Relaxed structures from a DFT study of B on Ga's site next to Sn on Ga's site in GaAs (F-43m)

They can include metastable forms, forms that only their symmetry keeps from distorting, and reference structures, such as a clean host or a free molecule. Many lattices were held, and may come from another functional. Learned potentials proposed many of the starting structures, and made any amorphous part.

A supercell with the defect (108 As, 1 B, 106 Ga and 1 Sn atoms, charge +1), relaxed in r2SCAN:
216
Lattice="0 0 -17.0037 17.0042 0 0 0 -17.0043 0" pbc="T T T"
Ga 14.151 -14.151 -16.978
Ga 11.326 -11.326 -17
Ga 5.619 -5.619 -16.988
B 2.864 -2.866 -16.984
Sn 0.054 -0.054 -17.001
As 1.588 -4.103 -15.749
As 4.101 -1.589 -15.75
As 7.044 -15.632 -15.597
As 12.743 -15.588 -15.586
As 9.906 -12.761 -15.591
As 4.262 -12.745 -15.583
As 15.588 -12.743 -15.587
As 1.419 -9.916 -15.586
As 7.085 -9.916 -15.587
As 12.761 -9.907 -15.591
As 4.253 -7.087 -15.586
As 9.915 -7.085 -15.587
As 15.631 -7.045 -15.596
As 7.087 -4.254 -15.586
As 12.745 -4.262 -15.583
As 9.915 -1.419 -15.586
As 1.499 -15.51 -15.504
As 15.51 -1.5 -15.504
Ga 5.67 -14.184 -14.174
Ga 11.324 -14.165 -14.165
Ga 2.836 -11.33 -14.171
Ga 8.5 -11.337 -14.17
Ga 14.164 -11.325 -14.165
Ga 0.006 -8.49 -14.171
Ga 5.672 -8.503 -14.166
Ga 11.337 -8.5 -14.17
Ga 8.503 -5.672 -14.166
Ga 14.184 -5.671 -14.173
Ga 2.853 -5.619 -14.221
Ga 0.092 -2.863 -14.198
Ga 5.617 -2.854 -14.222
Ga 11.33 -2.836 -14.171
Ga 2.862 -0.093 -14.199
Ga 8.489 -0.006 -14.172
Ga 14.134 -16.978 -14.132
Ga 16.978 -14.134 -14.133
As 4.252 -15.629 -12.786
As 9.911 -15.592 -12.755
As 7.081 -12.758 -12.756
As 12.751 -12.751 -12.753
As 4.251 -9.918 -12.753
As 9.919 -9.919 -12.754
As 15.591 -9.912 -12.755
As 7.086 -7.086 -12.751
As 12.757 -7.081 -12.756
As 1.428 -7.046 -12.792
As 4.253 -4.254 -12.751
As 9.917 -4.252 -12.753
As 15.627 -4.253 -12.785
As 7.045 -1.429 -12.793
As 15.586 -15.586 -12.742
As 1.423 -12.745 -12.744
As 1.42 -1.42 -12.743
As 12.744 -1.423 -12.744
Ga 2.836 -14.196 -11.354
Ga 2.837 -8.48 -11.357
Ga 8.479 -2.837 -11.357
Ga 14.195 -2.836 -11.353
Ga 8.499 -14.171 -11.335
Ga 14.163 -14.163 -11.326
Ga 0.001 -11.326 -11.329
Ga 5.667 -11.339 -11.336
Ga 11.334 -11.334 -11.334
Ga 8.503 -8.503 -11.333
Ga 14.171 -8.5 -11.335
Ga 0.008 -5.672 -11.34
Ga 5.672 -5.672 -11.333
Ga 11.338 -5.667 -11.336
Ga 2.842 -2.843 -11.328
Ga 0.001 -0.001 -11.326
Ga 5.671 -0.009 -11.34
Ga 11.326 -0.001 -11.329
As 1.419 -15.589 -9.918
As 7.082 -15.591 -9.922
As 12.751 -15.589 -9.917
As 4.248 -12.763 -9.928
As 9.917 -12.753 -9.92
As 15.589 -12.751 -9.917
As 1.423 -9.907 -9.926
As 7.083 -9.92 -9.918
As 12.753 -9.918 -9.92
As 4.251 -7.084 -9.919
As 9.919 -7.083 -9.918
As 15.59 -7.083 -9.922
As 1.418 -4.253 -9.918
As 7.084 -4.251 -9.92
As 12.762 -4.248 -9.928
As 4.253 -1.418 -9.918
As 9.907 -1.423 -9.926
As 15.589 -1.419 -9.918
Ga 0.003 -14.169 -8.5
Ga 5.667 -14.171 -8.504
Ga 11.334 -14.169 -8.502
Ga 2.837 -11.335 -8.502
Ga 8.501 -11.336 -8.502
Ga 14.169 -11.334 -8.502
Ga 0.004 -8.501 -8.504
Ga 5.667 -8.502 -8.499
Ga 11.335 -8.501 -8.502
Ga 2.837 -5.669 -8.501
Ga 8.501 -5.667 -8.499
Ga 14.171 -5.667 -8.504
Ga 0.004 -2.837 -8.502
Ga 5.668 -2.837 -8.501
Ga 11.335 -2.837 -8.502
Ga 2.837 -0.004 -8.502
Ga 8.5 -0.004 -8.504
Ga 14.169 -0.003 -8.5
As 4.252 -15.59 -7.085
As 9.916 -15.588 -7.088
As 15.591 -15.591 -7.083
As 1.422 -12.761 -7.077
As 7.083 -12.752 -7.086
As 12.752 -12.752 -7.086
As 4.247 -9.909 -7.075
As 9.918 -9.918 -7.085
As 15.588 -9.916 -7.088
As 1.42 -7.085 -7.085
As 7.081 -7.081 -7.08
As 12.752 -7.083 -7.086
As 4.253 -4.253 -7.084
As 15.59 -4.252 -7.085
As 9.909 -4.248 -7.075
As 1.418 -1.418 -7.086
As 7.085 -1.42 -7.085
As 12.761 -1.422 -7.077
Ga 2.842 -14.188 -5.652
Ga 8.502 -14.168 -5.671
Ga 14.171 -14.171 -5.674
Ga 0.005 -11.33 -5.676
Ga 5.668 -11.332 -5.669
Ga 11.335 -11.335 -5.668
Ga 8.5 -8.501 -5.667
Ga 14.168 -8.502 -5.67
Ga -0.002 -5.677 -5.675
Ga 5.665 -5.665 -5.655
Ga 11.332 -5.668 -5.669
Ga 2.836 -2.836 -5.673
Ga 14.188 -2.842 -5.652
Ga 0.005 -0.005 -5.667
Ga 5.677 0.002 -5.675
Ga 11.329 -0.006 -5.676
Ga 2.837 -8.478 -5.645
Ga 8.478 -2.837 -5.645
As 7.087 -15.587 -4.253
As 12.746 -15.587 -4.259
As 9.917 -12.751 -4.251
As 15.587 -12.747 -4.259
As 1.418 -9.916 -4.251
As 12.751 -9.918 -4.251
As 15.587 -7.087 -4.253
As 1.424 -4.263 -4.26
As 4.263 -1.424 -4.26
As 9.916 -1.419 -4.251
As 1.429 -15.63 -4.219
As 4.251 -12.754 -4.25
As 7.081 -9.914 -4.248
As 9.914 -7.081 -4.248
As 4.243 -7.044 -4.21
As 12.753 -4.252 -4.25
As 7.044 -4.243 -4.209
As 15.629 -1.429 -4.219
Ga 0.031 -14.145 -2.868
Ga 14.145 -0.031 -2.868
Ga 5.677 -14.166 -2.841
Ga 11.33 -14.171 -2.833
Ga 2.841 -11.328 -2.838
Ga 8.5 -11.332 -2.833
Ga 14.171 -11.33 -2.833
Ga 0 -8.502 -2.837
Ga 5.665 -8.49 -2.831
Ga 11.332 -8.501 -2.833
Ga 8.49 -5.665 -2.831
Ga 14.165 -5.677 -2.84
Ga 2.826 -5.615 -2.772
Ga 0.039 -2.883 -2.809
Ga 5.615 -2.826 -2.772
Ga 11.328 -2.841 -2.838
Ga 2.882 -0.04 -2.808
Ga 8.501 -0.001 -2.837
As 15.539 -15.539 -1.49
As 4.261 -15.589 -1.417
As 9.914 -15.589 -1.417
As 7.084 -12.753 -1.416
As 1.418 -12.744 -1.418
As 12.749 -12.749 -1.419
As 4.253 -9.916 -1.417
As 9.906 -9.906 -1.415
As 15.588 -9.915 -1.417
As 1.419 -7.088 -1.417
As 12.753 -7.085 -1.416
As 7.045 -7.045 -1.409
As 9.916 -4.253 -1.417
As 15.588 -4.262 -1.416
As 7.087 -1.419 -1.417
As 12.744 -1.419 -1.418
As 4.101 -4.102 -1.254
As 1.66 -1.661 -1.33
Ga 8.477 -14.193 0.001
Ga 2.87 -14.136 -0.025
Ga 0.003 -11.324 0
Ga 5.674 -11.329 -0.002
Ga 2.838 -8.501 0.001
Ga 8.478 -8.478 0.001
Ga 14.192 -8.478 0.001
Ga 11.329 -5.674 -0.001
Ga 0.065 -5.619 -0.009
Ga 14.136 -2.87 -0.024
Ga 8.501 -2.838 0.001
Ga 5.617 -0.066 -0.01
Ga 11.324 -0.003 0
